formula	symmetry	system	functional	remark	result
polar o-Hf0.5Zr0.5O2 with 12.5% of the cations replaced by Sc and 3.12% of the O sites left vacant as compensation	-	ε_biax = -2%, (111) film, one Hf14Zr14Sc4O62 SQS, monodomain, axes: 1 long, 3 along P (P = 0 in fluorite)	r²SCAN+rVV10	not checked against measurements; the polar phase is strongly distorted	elastic tensor component C11 367 GPa; elastic tensor component C22 428 GPa; elastic tensor component C33 443 GPa; elastic tensor component C23 151 GPa; elastic tensor component C13 130 GPa; elastic tensor component C12 164 GPa
cobalt silicide (CoSi)	P2_13, No. 198	antisite–interstitial pair (Si_Co + Co_i), lowest-energy configuration found	r2SCAN	-	point-defect relaxation volume from a 128-site supercell calculation 20.2 Å3; QTAIM charge of the Si antisite atom 0.74 e; net atomic charge of interstitial Co from Bader analysis -2.20 e
monoclinic Hf0.5Zr0.5O2, space group P21/c, doped with barium (6.25% of cation sites) and containing 3.12% compensating oxygen vacancies	-	εxx = εyy = +2% referred to the polar phase's (111) plane, this phase's own lowest-energy orientation, one SQS realization, Hf15Zr15Ba2O62	r²SCAN+rVV10	-	V per cation 34.21 Å3; half the trace of the in-plane stress tensor (tensile positive) -1.7 GPa
amorphous InGaZnO_x (In/Ga/Zn molar ratio 1/3/2)	-	O atom (bonded to 1 Ga and 3 Zn; 3.16 Å from the defect) at an O vacancy (charge +2; the missing O was bonded to 1 In, 1 Ga and 1 Zn; nearest metals Zn at 2.4 Å, In at 2.5 Å, Ga at 2.8 Å, Zn at 3.1 Å and Zn at 3.3 Å)	r2SCAN	such values missed their lab check; a learned potential made the glass	oxygen-17 quadrupolar coupling C_Q 2.76 MHz; asymmetry parameter η of the electric field gradient tensor 0.55